Calculated properties

cubic BaNbO$_{3}$(100) on InSe(0001) (P$\bar{6}$m2) / r2SCAN+rVV10 (remark: this method failed a lab check: work of separation) / work per unit area to separate the interface into two free surfaces 0.874 J m-2
hexagonal Hf$_{5}$Ge$_{3}$(10$\bar{1}$0) on cubic TaN(100) / r2SCAN+rVV10 / work per unit area to separate the interface into two free surfaces 3.61 J m-2 / minimum atom–atom distance between film and substrate 2.04 Å / contact potential difference 0.653 eV
tetragonal CuInSe$_{2}$(110) covered by palmierite-type Ba$_{3}$V$_{2}$O$_{8}$(01$\bar{1}$2), coincidence cell 2 / r2SCAN+rVV10 with HSE06 band edges / valence band discontinuity ΔE$_{v}$ (positive if higher in Ba$_{3}$V$_{2}$O$_{8}$) -3.13 eV / conduction band discontinuity ΔE$_{c}$ (positive if higher in Ba$_{3}$V$_{2}$O$_{8}$) 1.47 eV
Al0.25Ga0.75N/GaN on ZnO(10−10) / HSE06+SOC / conduction band discontinuity ΔE$_{c}$ (positive if higher in GaN) -0.236 eV / computed energy gap of Al$_{0.25}$Ga$_{0.75}$N 3.43 eV / computed energy gap of GaN 3.05 eV; vs measured: the interface of GaN with Al0.25Ga0.75N: conduction band offset = 0.36 eV (in size)
hexagonal LiPd(10$\bar{1}$0) on a tetragonal K$_{2}$UO$_{4}$(001) substrate / r2SCAN+rVV10 with HSE06 band edges (remark: this method failed a lab check: a barrier's change between two metals on one substrate) / E$_{c}$ − E$_{F}$ at the interface 0.757 eV / E$_{F}$ − E$_{v}$ at the interface 2.53 eV
fcc Au(100) on defect chalcopyrite ZnAl$_{2}$Te$_{4}$(100) / r2SCAN+rVV10 / minimum atom–atom distance between film and substrate 2.39 Å / interfacial dipole -0.0374 eV
cubic Si(110) covered by rutile CoF$_{2}$(100) / r2SCAN+rVV10 with HSE06 band edges / valence band discontinuity ΔE$_{v}$ (positive if higher in CoF$_{2}$) -2.86 eV / conduction band discontinuity ΔE$_{c}$ (positive if higher in CoF$_{2}$) 0.996 eV
behierite (tantalum borate) / r2SCAN+rVV10 / adhesion energy per unit area on Ag(001) calculated with r2SCAN+rVV10 0.48 J m-2 / interfacial energy γ with the silver (001) surface calculated using r2SCAN+rVV10 2.04 J m-2 / wetting ratio W$_{ad}$/2γ with Ag(001) (r²SCAN+rVV10) 0.19
Hf/ZnS(001) Schottky contact / r2SCAN with HSE06 band edges (remark: this method failed a lab check: a barrier's change between two contacts on one III–V crystal; this method failed a lab check: a barrier's change between two nitrides or other such compounds on Si or Ge) / E$_{c}$ − E$_{F}$ at the interface 1.15 eV / E$_{F}$ − E$_{v}$ at the interface 2.21 eV
tetragonal Co$_{2}$B(101) on an orthorhombic Sb$_{2}$Se$_{3}$(100) substrate / r2SCAN+rVV10 with HSE06 band edges (remark: this method failed a lab check: a barrier's change between two metals on one substrate) / E$_{c}$ − E$_{F}$ at the interface 0.279 eV / E$_{F}$ − E$_{v}$ at the interface 1.06 eV
Ce(001) on a KCl(001) substrate / r2SCAN+rVV10 (remark: this method failed a lab check: a work of adhesion's change between two substrates) / reversible work per unit area to separate the interface into two free surfaces 0.410 J m-2 / work of adhesion (capped at twice the metal surface energy) 0.414 J m-2 / contact angle (CA) 136 deg
GaN/Ga$_{0.8125}$Al$_{0.1875}$N heterostructure on GaN(10$\bar{1}$0) / HSE06+SOC (remark: this method failed a lab check: barrier for holes) / valence band discontinuity ΔE$_{v}$ (positive if higher in GaN) 0.0979 eV
rhombohedral Sb$_{2}$Te$_{3}$(0001) on trigonal SrZn$_{2}$P$_{2}$(0001) / r2SCAN+rVV10 / work per unit area to separate the interface into two free surfaces 0.479 J m-2 / minimum atom–atom distance between film and substrate 2.89 Å / interfacial dipole -0.687 eV
Pnma BaCu2S2(100) on Cmcm Ta3N5(001) / r2SCAN+rVV10 with HSE06 band edges / valence band discontinuity ΔE$_{v}$ (positive if higher in BaCu$_{2}$S$_{2}$) 0.342 eV / conduction band discontinuity ΔE$_{c}$ (positive if higher in BaCu$_{2}$S$_{2}$) 0.138 eV
hexagonal LaZn$_{5}$(0001) on trigonal HfTe$_{2}$(0001) / r2SCAN+rVV10 / work per unit area to separate the interface into two free surfaces 0.711 J m-2 / minimum atom–atom distance between film and substrate 3.02 Å / contact potential difference -1.14 eV
cubic Cu$_{3}$TaSe$_{4}$(110) on hexagonal LiO(10$\bar{1}$2), coincidence cell 3 / r2SCAN+rVV10 / work per unit area to separate the interface into two free surfaces 0.714 J m-2 / minimum atom–atom distance between film and substrate 1.89 Å / interfacial dipole 1.53 eV